| Compound | Space group | System | Theory | Remark | Result |
|---|---|---|---|---|---|
| Hg2GeSiAs4 | I-4 | n-type carriers | HSE06 with spin–orbit coupling | - | max. power factor/τ (T = 300 K) 0.46 ×10¹⁰ W/(m K² s) |
| Ti2NiIr2AuAl2 | P-4m2 | - | r²SCAN | - | Vzz at the Au nucleus 9.45 ×10²¹ V/m²; Au-site field-gradient asymmetry parameter 0.00; absolute value of eQV_zz/h at the gold nucleus 125 MHz; highest-frequency Au NQR line 62.5 MHz |
| HoFe2Ge2 | I4/mmm | - | r²SCAN | - | spin wave stiffness parameter Dsw 484 meV Å²; exchange stiffness constant 12 pJ/m |
| TiNbNiAu | P4mm | - | r²SCAN | - | Vzz at the Au nucleus -17.9 ×10²¹ V/m²; Au-site field-gradient asymmetry parameter 0.00; absolute value of eQV_zz/h at the gold nucleus 237 MHz; highest-frequency Au NQR line 118 MHz |
| AgGeF6 | P-1 | - | r²SCAN | - | r.m.s. amplitude of vibration of fluorine parallel to the a axis at 298 K 0.133 angstrom; r.m.s. amplitude of vibration of fluorine parallel to the b axis at 298 K 0.139 angstrom; root mean square atomic displacement (F, ∥ c, 298 K) 0.136 angstrom |
| 2H-YCuO2 | P63/mmc | p-type carriers | HSE06 with spin–orbit coupling | - | Seebeck coefficient α for a doping density of 1e+18/cm³ at 300 K 762 μV K⁻¹; Seebeck coefficient α for a doping density of 1e+19/cm³ at 300 K 564 μV K⁻¹; Seebeck coefficient α for a doping density of 1e+20/cm³ at 300 K 366 μV K⁻¹; Seebeck coefficient α for a doping density of 1e+21/cm³ at 300 K 173 μV K⁻¹ |
| rhombohedral BaTiO3 | R3m | H_i, in the growth environment that most promotes this defect | r2SCAN with HSE06 band edges | further charges may be stable | midgap formation energy 0.46 eV |
| double perovskite Ca2ScOsO6 | - | - | r²SCAN | - | Vzz at the Os nucleus -2.14 ×10²¹ V/m²; Os-site field-gradient asymmetry parameter 0.35; absolute value of eQV_zz/h at the osmium nucleus 44.5 MHz; highest-frequency Os NQR line 22.7 MHz |